Computed values

Calculations on the reaction N-Hf(NMe2)3* + NH3 → N-Hf(NH2)(NMe2)2* + HNMe2 (co-reactant's ligand exchange; following N-H* + Hf(NMe2)4 → N-Hf(NMe2)3* + HNMe2; the grafted Hf is bonded to one NH and one NH2 of the surface) on β-phase Si$_3$N$_4$(0001) with surface group densities of 6.0 nm⁻² (NH$_2$) and 6.0 nm⁻² (NH) (1.50 nm² cell) with r2SCAN+rVV10 yield a zero-point vibrational energy (ZPVE) correction to the barrier height, measured from the adsorbed state of -0.15 eV, a ZPE(TS) − ZPE(separated reactants) of -0.03 eV, a ΔE$_{ZPE}$ of adsorption, prior to reaction of 0.12 eV and a zero-point energy correction to the reaction energy from the separated reactants to the separated products of 0.08 eV.

Calculations on (cyclopentadienyl)tris(dimethylamido)hafnium adsorbed on a full inhibitor layer of benzenethiol (bound by PhSH → C6H5S* + ½ H2; 5.4 per nm²) on clean Cu(111) (1.48 nm² cell) with rev-vdW-DF2//r2SCAN+rVV10 (remark: not checked against measurements) yield a molecular adsorption energy (negative if bound) of -0.61 eV.

With PBE0-D3(BJ)//ωB97X-D3(BJ), we obtain for gaseous SnH2Me2 (name: dihydridodimethyltin) (remark: not checked against measurements) a vertical ionization energy of 9.97 eV and an IP_ad of 9.05 eV.

With LAK on r2SCAN geometries, we obtain for an O atom (bonded to 3 In and 1 Zn; 3.98 Å from the defect) at interstitial H (charge -1; as a hydroxyl; nearest metals Zn at 2.6 Å, In at 2.6 Å, In at 2.7 Å, Ga at 2.8 Å and Ga at 3.1 Å) in amorphous indium gallium zinc oxide with an atomic ratio of In:Ga:Zn = 4:2:3 (remark: such values missed their lab check; a learned potential made the glass; it may ionize in a larger cell; metals trap two of the electrons, and in HSE06 such forms are almost never as stable as charge +1) a ¹⁷O quadrupole coupling constant (C_Q) of -1.77 MHz.

Calculations on gaseous Hf(EtCp) (name: (ethylcyclopentadienyl)hafnium) with ωB97M-V without VV10//ωB97X-D3(BJ) yield a molecular dipole moment of 1.64 D.

With DD-r2SCAN, we obtain for an arsenic substitutional on oxygen in beta-gallium oxide (on the O site with 3 Ga neighbours at a mean 1.87 Å, net spin 0 μB at charge +1 and 1 μB at charge 0, in a metastable form at charge 0) (remark: one charge is never the lowest (negative U); the host also self-traps holes; such values missed their lab check) a vertical luminescence energy for valence-band hole capture, initial defect charge 0 of 2.41 eV.

With rev-vdW-DF2//r2SCAN+rVV10, we obtain for the reaction H2S(g) → S(surface) + H2(g) on initially unpassivated nickel (111) surface with sulfur adsorbed to an areal density of 9.6 atoms/nm² (0.62 nm² cell) (remark: r2SCAN+rVV10 missed its lab check; a rebuilt layer, which a real surface needn't reach; its electronic state is in doubt) an average reaction energy from zero to this coverage of -1.48 eV.

With HSE06, we obtain for a Si dangling bond (backed by one Ge, one O and one Si) near the interface of SiO2 on Si0.5Ge0.5(001) strained to Si (0.7 Å into the Si0.5Ge0.5 from interface 2) (remark: one site in one model; this method missed its lab check) a Fermi-contact term A$_{iso}$ for Si-29, atom of highest spin density, q = 0 of -521.4 MHz.